{"formula": "W2MoAl2Si4", "sg": "C222, no. 21", "xc": "r2SCAN", "modulus of rigidity (G) [GPa]": 150, "Young's modulus E [GPa]": 363}
{"formula": "Zr8N7", "sg": "Fm-3m, no. 225", "xc": "r2SCAN", "formation energy [eV per atom]": -1.83}
{"formula": "wurtzite beryllium telluride", "xc": "a thermal average over PBEsol's bands (fitted to HSE06's, with spin-orbit coupling)", "hole transport effective mass m*_σ from HSE06 bands [mₑ]": 0.394}
{"formula": "CaCu6O8", "sg": "Fm-3m", "case": "(110) surface", "xc": "r2SCAN", "surface energy per unit area [J/m^2]": 0.90}